According to optB88-vdW//rev-vdW-DF2, the reaction Me-amd* + HCOOH* → HMe-amd* + HCOO* on Ru(10-15) (HMe-amd: N,N'-dimethylacetamidine, Me-amd: N,N'-dimethylacetamidinate) (remark: not checked against measurements) has a reaction energy with each species adsorbed separately of -0.86 eV.

At the HSE06-D3(BJ)//r2SCAN+rVV10 level, the reaction O-H* + SiH2I2 → O-SiH2I* + HI on methyl-terminated amorphous SiO2 with residual OH (2.8 Si-CH3 and 1.4 OH per nm²), a model of SiOCH (1.45 nm² of surface per supercell) (remark: not checked against measurements; one patch of a glass that a learned potential made; the slab may have a lower form) shows a reaction energy with the products still adsorbed, referenced to the separated reactants of -0.85 eV, an overall energy change of reaction from isolated reactants to isolated products of -0.60 eV and a product desorption energy of 0.25 eV.

At the RPBE//r2SCAN+rVV10 level, the etch step (*N)2(*NH)SiBr + HF(g) + H2O(g) → (*N)2SiBrF···*NH2 + H2O(g) (HF adding across the Si-N back bond (to *NH), with H2O as the proton's relay) on β-Si3N4(0001) with 6.0 NH2 and 6.0 NH per nm² (1.50 nm² cell) (remark: not checked against measurements; other bonds change too; the product isn't quite the equation's) shows a relative energy of the separated products (separated reactants = 0) of -0.81 eV, a ΔE (separated reactants → adsorbed products) of -1.11 eV and a desorption energy of the gas-phase product of 0.30 eV.

According to r2SCAN+rVV10//rev-vdW-DF2, Mo(C2H5)Cl3* → Mo(C2H4)Cl3* + H* on Mo(110) (remark: this method puts whole depositions too far uphill; a bond is so stretched that an adsorbate may be little more than its pieces) has a reaction energy with each species adsorbed separately of -0.95 eV.

At the optB88-vdW//rev-vdW-DF2 level, Al(CH3)3* + RhCl(PF3)2* → Al(CH3)3Cl* + Rh(PF3)2* on Rh(211) (remark: this method puts whole depositions too far uphill; a bond is so stretched that an adsorbate may be little more than its pieces; a pose with a barely broken bond is lower) shows a reaction energy with each species adsorbed separately of 0.51 eV.

According to optB88-vdW//rev-vdW-DF2, surface decomposition of AlH3* to AlH2* + H* on the Al termination of Al3Ti(110) (remark: this method puts whole depositions too far uphill) has a reaction energy with each species adsorbed separately of 0.10 eV.

At the rev-vdW-DF2 level, the reaction Si(CH3)(N(C(CH3)(NCH3))(CH3))* → SiN(C(CH3)(NCH3))(CH3)* + CH3* on Cu(111) (remark: not checked against measurements) shows a reaction energy with each species adsorbed separately of 0.88 eV.

According to rev-vdW-DF2, the TiN(100) surface reaction H2O(ad) + O(ad) → 2 OH(ad) (N/Ti termination) (remark: not checked against measurements) has a reaction energy with each species adsorbed separately of -0.63 eV.

At the RPBE//rev-vdW-DF2 level, the reaction Co(iPr-amd)2* → Co(CH3CH(CH2)NC(CH3)NCH(CH3)CH3)(iPr-amd)* + H* on Al/Co-terminated CoAl(110) (iPr-amd: N,N'-diisopropylacetamidinate) (remark: this method puts whole depositions too far uphill; the program warned about an electronic state; may be bound too weakly, as this method favours another spin) shows a reaction energy with each species adsorbed separately of -0.44 eV.

According to r2SCAN+rVV10, the etch step *IrF4 + *F → IrF5(g) (the Ir is an adatom, and takes F from the terrace) on F-covered Ir(111) (8.8 F atoms per nm² on the terrace) (periodic surface cell, 1.02 nm² in area) (remark: not checked against measurements; its electronic state is in doubt; the initial surface has a lower form; the open-shell product is less sure) has an energy change of reaction through to fully separated products of 3.97 eV.

At the ωB97M-V//r2SCAN+rVV10 with a CCSD(T) cluster correction level, the reaction Si-H* + SiH4 → Si-SiH3* + H2 on 2×1-reconstructed Si(100) with both atoms of each dimer terminated by one H apiece (1.18 nm² of surface per supercell) (remark: not checked against measurements) shows a reaction energy with the products still adsorbed, referenced to the separated reactants of -0.18 eV, an overall energy change of reaction from isolated reactants to isolated products of -0.14 eV and a product desorption energy of 0.04 eV.

At the RPBE//rev-vdW-DF2 level, the dissociation of adsorbed CH3CH(CH2)NC(CH3)NCH(CH3)CH3 into adsorbed CH3CH(CH3)NC(CH3)NC(CH2)CH3 and H on the Co/Si-terminated CoSi(100) surface (remark: not checked against measurements) shows a reaction energy with each species adsorbed separately of 0.04 eV.

At the ωB97M-V//r2SCAN+rVV10 level, the reaction [C2H5O]* + HfCp(NMe2)3 → NMe2* + [C2H5O]Hf(C5H5)(NMe2)2 (HfCp(NMe2)3 = (cyclopentadienyl)tris(dimethylamido)hafnium) at a full inhibitor layer of ethanol (bound by EtOH + OH* → C2H5O* + H2O; 5.9 per nm²) on amorphous HfO2 with 6.7 OH/nm² (1.19 nm² of surface per supercell) (remark: not checked against measurements; one patch of a glass that a learned potential made) shows an overall energy change of reaction from isolated reactants to isolated products of 0.55 eV.